DFT results

Q: What does r2SCAN on HSE06 geometries give for an iridium atom occupying a zinc lattice site in wurtzite zinc oxide (charge 0, spin 3/2, about C3v symmetry, nucleus: Ir with 4 O at 2.13 to 2.15 Å, part of the defect and with the most spin) (remark: transition-metal guests' couplings missed their lab check; the orbital term is left out, and may be large; the isotropic part lacks core polarization; in a test radical the isotropic part was over 25% off the all-electron value)?
A: The axial ¹⁹³Ir hyperfine coupling b (A∥ = a + 2b) is 0.82 MHz.

Task: estimate the r2SCAN on HSE06 geometries result for Ir on Ti's site in rutile TiO2 [P42/mnm] (charge +3, spin 1, about D2h symmetry, nucleus: Ir with 6 O at 1.88 to 1.89 Å, part of the defect and with the most spin) (remark: transition-metal guests' couplings missed their lab check; the ground state is unsure; the orbital term is left out, and may be large; the isotropic part lacks core polarization; in a test radical the isotropic part was over 25% off the all-electron value).
Answer: axial ¹⁹³Ir hyperfine coupling b (A∥ = a + 2b) 7.66 MHz